First-principles data

## gas-phase dissociation HfCl3(OiPr) → HfCl3 + OiPr
B2GP-PLYP-D3(BJ)//ωB97X-D3(BJ) results
remark: not checked against measurements
bond cleavage energy at 0 K: 5.61 eV

## vapor-phase elimination of atomic O from SbOCl to give SbCl
PBE0-D3(BJ)//ωB97X-D3(BJ) results
remark: not checked against measurements
bond cleavage energy at 0 K: 4.27 eV

## gas-phase dissociation Ta(NtBu)(NEt2)3 → Ta(NtBu)(NEt2)2 + NEt2
B2GP-PLYP-D3(BJ)//ωB97X-D3(BJ) results
remark: not checked against measurements
bond cleavage energy at 0 K: 4.14 eV

## the gas-phase dissociation NbO2F → NbO2 + F
B2GP-PLYP-D3(BJ)//ωB97X-D3(BJ) results
remark: not checked against measurements
bond cleavage energy at 0 K: 6.00 eV

## the gas-phase dissociation SiHCl2I → SiHClI + Cl
CCSD(T)//ωB97X-D3(BJ) results
remark: not checked against measurements
bond cleavage energy at 0 K: 4.59 eV

## vapor-phase elimination of atomic O from CrOCl3 to give CrCl3
PBE0-D3(BJ)//ωB97X-D3(BJ) results
remark: not checked against measurements
bond cleavage energy at 0 K: 3.65 eV

## vapor-phase elimination of atomic Cl from NFCl2 to give NFCl
ωB97M-V//ωB97X-D3(BJ) results
remark: not checked against measurements
bond cleavage energy at 0 K: 1.52 eV

## gas-phase dissociation Si(NMe2)2(OEt) → Si(NMe2)2 + OEt
B2GP-PLYP-D3(BJ)//ωB97X-D3(BJ) results
remark: not checked against measurements; a structure keeps a stray imaginary mode
bond cleavage energy at 0 K: 2.93 eV

## gas-phase dissociation GeCl3(NMe2) → GeCl3 + NMe2
r2SCAN-D4//ωB97X-D3(BJ) results
remark: not checked against measurements
bond cleavage energy at 0 K: 2.75 eV

## dissociation of gaseous Al(NCO)3 into Al(NCO)2 and NCO
ωB97M-V//ωB97X-D3(BJ) results
remark: not checked against measurements
bond cleavage energy at 0 K: 5.39 eV

## the gas-phase dissociation CH2SH → HSCH + H, parent molecule: sulfanylmethyl radical
ωB97M-V//ωB97X-D3(BJ) results
remark: not checked against measurements
bond cleavage energy at 0 K: 3.71 eV

## the gas-phase dissociation ZrMeCl2 → ZrCl2 + CH3
ωB97M-V//ωB97X-D3(BJ) results
remark: not checked against measurements
bond cleavage energy at 0 K: 3.17 eV

## dissociation of gaseous Ti(SH)2 into Ti(SH) and SH
PBE0-D3(BJ)//ωB97X-D3(BJ) results
remark: not checked against measurements
bond cleavage energy at 0 K: 3.68 eV

## dissociation of gaseous Mo(CO)4(NH3) into Mo(CO)3(NH3) and CO
r2SCAN-D4//ωB97X-D3(BJ) results
remark: not checked against measurements
bond cleavage energy at 0 K: 1.73 eV

## gas-phase dissociation SiBr(NMe2)3 → SiBr(NMe2)2 + NMe2
ωB97M-V//ωB97X-D3(BJ) results
remark: not checked against measurements
bond cleavage energy at 0 K: 4.24 eV

## gas-phase dissociation AuMe(NH3) → Au(NH3) + CH3
r2SCAN-D4//ωB97X-D3(BJ) results
remark: not checked against measurements
bond cleavage energy at 0 K: 3.25 eV